Simulation summary

At the r2SCAN ΔSCF level, Ag on Hf's site in monoclinic HfO2 [P21/c] (charge -1, atom: Ag with 4 O at 1.96 to 2.04 Å, part of the defect) (remark: such values missed their lab check, which had only other elements; less sure, as charge may have moved towards the hole) shows an Ag 3d binding energy minus that of silver substituting for hafnium in charge state -3 of 4.14 eV and a final-state component of the Ag 3d CLS (vs. Ag_Hf with q = -3) of -2.04 eV.

At the rev-vdW-DF2//r2SCAN+rVV10 level, the reaction Hf* + 4 F* + 2 PMe3(g) → Hf vacancy + HfF4(PMe3)2(g) at a top Hf atom (originally bonded to 6 F) on non-crystalline HfF$_4$ (1.39 nm² cell) (remark: not checked against measurements; one site of one small amorphous model) shows a ΔE$_{rxn}$ per atom removed (overall reaction) of 0.72 eV.

At the r2SCAN+rVV10 level, monoclinic (P21/c) HfO2 with Si on 18.8% of the cation sites (stress-free, one quasi-random Hf26Si6O64 cell) (remark: not checked against measurements; the monoclinic phase is strongly distorted) shows a min(a$_{pc}$, b$_{pc}$, c$_{pc}$) of 4.999 Å, an intermediate pseudocubic lattice parameter of 5.035 Å and a long-axis lattice parameter of the pseudocubic cell of 5.298 Å.

At the PBEsol on r2SCAN geometries level, slip by 1/2[1-11] on (110) in RuAl [Pm-3m] (under 3% tensile strain along the plane's normal, counting the work against that constant stress) (remark: not checked against measurements) shows an unstable stacking energy, atoms relaxed only perpendicular to the fault plane of 904 mJ/m² and a generalised stacking fault energy at complete slip, with relaxation restricted to the normal direction of 457 mJ/m².

According to r2SCAN on r2SCAN+rVV10 geometries, the reaction Si-CH3 + NH3 → Si-NH2 + CH4 of one molecule with one Si-CH3 bond in amorphous hydrogenated silicon carbonitride (a-SiCN:H) containing 39 at.% hydrogen (Si$_{36}$N$_{22}$C$_{28}$H$_{54}$ model) (at one 1.87 Å bond picked as typical, with the attacked Si bonded to 2 N and 2 C, and the leaving C to 3 H and 1 Si at angles of 107°, 111° and 115° to the bond) (remark: barely checked against measurements; the glass is a bond-switching model; other bonds change too; probably about 0.2 eV too low, to judge by coupled cluster on molecules; includes the molecule's move from another atom, where it may react more easily) has an activation energy relative to the molecule's lowest-energy state next to the bond of 1.38 eV.

At the scalar-relativistic Hartree-Fock level, an isolated neutral Pd–Hg atom pair (lowest electronic state found, head-on collision, by centre-of-mass energy) (remark: not checked against measurements) shows a distance of closest approach at 1000 eV of 0.750 Å and a distance of closest approach at 3000 eV of 0.552 Å.

At the DFT-PBEsol level, polar o-HfO$_2$ co-doped on the cation sublattice with Si (3.12%) and Ti (3.12%) (stress-free, one quasi-random Hf30SiTiO64 cell) (remark: not checked against measurements) shows a mean electronic dielectric constant of 5.17.

At the r2SCAN ΔSCF on HSE06 geometries level, an In atom (bonded to 3 As at 2.68 to 2.75 Å and 1 In at 3.07 Å; 2.1 Å from the defect's centre; 6.8 Å into the In0.5Ga0.5As from the interface) at an As vacancy (charge +1; 7.9 Å into the In0.5Ga0.5As from the interface) in a stack of Al2O3 on cation-terminated In0.5Ga0.5As(001) (remark: atoms' shifts narrowly missed their lab check; one small model of the interface; the alloy is an ordered stand-in) shows an E$_B$(In 3d) − ⟨E$_B$⟩(In 3d inside defect-free In$_{0.5}$Ga$_{0.5}$As) of 0.16 eV.